PbMgGe2Cl14 (space group P-31c)
functional: G0W0@r²SCAN
computed band gap by G0W0: 4.14 eV

tetragonal TiPbO₃
functional: G0W0@r²SCAN
computed band gap by G0W0: 3.33 eV

TlBiO2(NO3)2 (space group P2221)
functional: G0W0@r²SCAN
computed band gap by G0W0: 2.94 eV

LiGaSnS4 (space group I-4)
functional: G0W0@r²SCAN
computed band gap by G0W0: 3.92 eV

tetragonal BiOCl
functional: G0W0@r²SCAN
computed band gap by G0W0: 4.02 eV
experiment: band gap = 3.2 eV (approximate value)

AlGaSeS₂ (space group P3̄m1, trigonal)
functional: G0W0@r²SCAN
computed band gap by G0W0: 2.95 eV

PtPbF₆ (space group R3̄, rhombohedral)
functional: G0W0@r²SCAN
computed band gap by G0W0: 5.27 eV

TiMg₄Pb₃O₁₂ (space group P1, triclinic)
functional: G0W0@r²SCAN
computed band gap by G0W0: 2.92 eV